DFT results

When TlAg2ICl2 (P21/m) is calculated with r2SCAN+rVV10, the Tl 6s electron count per atom (filled states) is 2.0, the occupied Tl 6s band center relative to the valence band maximum is -3.45 eV, the Tl 6p electron count per atom (filled states) is 0.8, the Ag 4d electron count per atom (filled states) is 9.9, the occupied Ag 4d band center relative to the valence band maximum is -2.75 eV and the I 5p electron count per atom (filled states) is 5.3.
We ran r2SCAN on LaRh2Zn9 (I41/amd) and found that its La 5d electron count per atom (filled states) is 3.0, its La 5d-band center vs. EF (occupied states) is -2.35 eV, its La 4f electron count per atom (filled states) is 0.2, its La 4f-band center vs. EF (occupied states) is -1.55 eV, its Rh 4d electron count per atom (filled states) is 8.8 and its Rh 4d-band center vs. EF (occupied states) is -2.40 eV.
We ran r2SCAN on Ba2Cu6As5 (I4/mmm) and found that its Ba 5p electron count per atom (filled states) is 6.0, its Ba 5p-band center vs. EF (occupied states) is -13.58 eV, its Cu 3d electron count per atom (filled states) is 9.7, its Cu 3d-band center vs. EF (occupied states) is -3.10 eV, its As 4s electron count per atom (filled states) is 1.8 and its As 4s-band center vs. EF (occupied states) is -11.10 eV.
We ran r2SCAN+rVV10 on C10H6O2N2F6 (P-1) and found that its N 2p electron count per atom (filled states) is 3.7, its occupied N 2p band center relative to the valence band maximum is -6.39 eV, its F 2p electron count per atom (filled states) is 5.1 and its occupied F 2p band center relative to the valence band maximum is -6.41 eV.
When Pd5Cd (Cmmm) is calculated with r2SCAN, the Pd 4d electron count per atom (filled states) is 9.4, the Pd 4d-band center vs. EF (occupied states) is -2.34 eV, the Cd 4d electron count per atom (filled states) is 10 and the Cd 4d-band center vs. EF (occupied states) is -8.58 eV.
When Ba6Au2TlI3 (C2/m) is calculated with r2SCAN+rVV10, the Ba 5p electron count per atom (filled states) is 6.0, the Ba 5p-band center vs. EF (occupied states) is -14.59 eV, the Au 5d electron count per atom (filled states) is 9.8, the Au 5d-band center vs. EF (occupied states) is -4.84 eV, the Tl 6s electron count per atom (filled states) is 1.8 and the Tl 6s-band center vs. EF (occupied states) is -6.34 eV.
When La12ZnSn3 (P4/mmm) is calculated with r2SCAN, the La 5d electron count per atom (filled states) is 2.3, the La 5d-band center vs. EF (occupied states) is -1.15 eV, the La 4f electron count per atom (filled states) is 0.1, the La 4f-band center vs. EF (occupied states) is -0.85 eV, the Zn 3d electron count per atom (filled states) is 10 and the Zn 3d-band center vs. EF (occupied states) is -6.70 eV.
We ran r2SCAN on Hf3Zr2Ge4 (P21/c) and found that its Hf 5d electron count per atom (filled states) is 3.2, its Hf 5d-band center vs. EF (occupied states) is -2.27 eV, its Zr 4d electron count per atom (filled states) is 3.1, its Zr 4d-band center vs. EF (occupied states) is -1.94 eV, its Ge 4s electron count per atom (filled states) is 1.3 and its Ge 4s-band center vs. EF (occupied states) is -9.17 eV.
We ran r2SCAN+rVV10 on CsInPuSe3 (P21/m) and found that its Pu 5f electron count per atom (filled states) is 5.2, its Pu 5f-band center vs. EF (occupied states) is -1.20 eV, its Se 4p electron count per atom (filled states) is 4.6 and its Se 4p-band center vs. EF (occupied states) is -2.57 eV.
When Y2Pt4Ga3 (Cmce) is calculated with r2SCAN, the Ga 4p electron count per atom (filled states) is 2.3 and the Ga 4p-band center vs. EF (occupied states) is -3.88 eV.
We ran r2SCAN+rVV10 on Na2PrSmSe4 (P2/m) and found that its Pr 5d electron count per atom (filled states) is 1.8, its Sm 5d electron count per atom (filled states) is 1.8, its Se 4p electron count per atom (filled states) is 4.9 and its occupied Se 4p band center relative to the valence band maximum is -1.48 eV.
When LaFe6Si6 (P6/mmm) is calculated with r2SCAN, the Si 3p electron count per atom (filled states) is 2.9 and the Si 3p-band center vs. EF (occupied states) is -4.11 eV.
When Ti3MoRu (Cmcm) is calculated with r2SCAN, the Ti 3d electron count per atom (filled states) is 2.8, the Ti 3d-band center vs. EF (occupied states) is -1.61 eV, the Mo 4d electron count per atom (filled states) is 5.6, the Mo 4d-band center vs. EF (occupied states) is -1.65 eV, the Ru 4d electron count per atom (filled states) is 7.4 and the Ru 4d-band center vs. EF (occupied states) is -2.55 eV.
When C18H12F4N2S2 (P21/c) is calculated with r2SCAN+rVV10, the C 2p electron count per atom (filled states) is 2.7, the occupied C 2p band center relative to the valence band maximum is -5.09 eV, the H 1s electron count per atom (filled states) is 0.7, the occupied H 1s band center relative to the valence band maximum is -5.87 eV, the N 2p electron count per atom (filled states) is 3.5 and the occupied N 2p band center relative to the valence band maximum is -2.97 eV.
We ran r2SCAN on Sc4Co2NiGa (R-3m) and found that its Sc 3d electron count per atom (filled states) is 1.9, its Sc 3d-band center vs. EF (occupied states) is -1.85 eV, its Co 3d electron count per atom (filled states) is 7.8, its Co 3d-band center vs. EF (occupied states) is -2.05 eV, its Ni 3d electron count per atom (filled states) is 8.8 and its Ni 3d-band center vs. EF (occupied states) is -2.34 eV.
We ran r2SCAN on LiCdInCl6 (P-31c) and found that its Cd 4d electron count per atom (filled states) is 10, its occupied Cd 4d band center relative to the valence band maximum is -6.66 eV, its In 5s electron count per atom (filled states) is 0.8, its occupied In 5s band center relative to the valence band maximum is -6.06 eV, its In 5p electron count per atom (filled states) is 1.4 and its Cl 3p electron count per atom (filled states) is 5.6.
We ran r2SCAN on MgTaTeO6 (P-31c) and found that its O 2p electron count per atom (filled states) is 5.0 and its O 2p-band center vs. EF (occupied states) is -4.62 eV.
When PbIn2Cl4 (Pbam) is calculated with r2SCAN+rVV10, the Pb 6s electron count per atom (filled states) is 2.0, the occupied Pb 6s band center relative to the valence band maximum is -6.90 eV, the Pb 6p electron count per atom (filled states) is 1.2, the In 5s electron count per atom (filled states) is 1.9, the occupied In 5s band center relative to the valence band maximum is -2.40 eV and the In 5p electron count per atom (filled states) is 0.8.
We ran r2SCAN+rVV10 on K3Sc3HfTe8 (R-3m) and found that its K 3p electron count per atom (filled states) is 6.0, its occupied K 3p band center relative to the valence band maximum is -14.39 eV, its Sc 3d electron count per atom (filled states) is 1.7, its Hf 5d electron count per atom (filled states) is 2.7, its Te 5s electron count per atom (filled states) is 1.8 and its occupied Te 5s band center relative to the valence band maximum is -10.72 eV.
We ran r2SCAN on La3Mg7Ge4 (C2/m) and found that its La 5d electron count per atom (filled states) is 2.6, its La 5d-band center vs. EF (occupied states) is -2.06 eV, its La 4f electron count per atom (filled states) is 0.1, its La 4f-band center vs. EF (occupied states) is -1.61 eV, its Ge 4s electron count per atom (filled states) is 1.6 and its Ge 4s-band center vs. EF (occupied states) is -8.79 eV.
When ZrPdSn (F-43m) is calculated with r2SCAN, the Sn 5p electron count per atom (filled states) is 3.1 and the occupied Sn 5p band center relative to the valence band maximum is -2.39 eV.
We ran r2SCAN on BaPa2O6 (P-3m1) and found that its O 2p electron count per atom (filled states) is 4.7 and its occupied O 2p band center relative to the valence band maximum is -1.70 eV.
When K2Am2Ti3O10 (Fmm2) is calculated with r2SCAN, the K 3p electron count per atom (filled states) is 5.9, the occupied K 3p band center relative to the valence band maximum is -13.19 eV, the Am 6d electron count per atom (filled states) is 1.1, the occupied Am 6d band center relative to the valence band maximum is -4.29 eV, the Am 5f electron count per atom (filled states) is 6.2 and the occupied Am 5f band center relative to the valence band maximum is -0.92 eV.
We ran r2SCAN on ScCoPt2 (P4/mmm) and found that its Sc 3d electron count per atom (filled states) is 1.9, its Sc 3d-band center vs. EF (occupied states) is -3.14 eV, its Co 3d electron count per atom (filled states) is 7.7, its Co 3d-band center vs. EF (occupied states) is -2.22 eV, its Pt 5d electron count per atom (filled states) is 9.0 and its Pt 5d-band center vs. EF (occupied states) is -3.72 eV.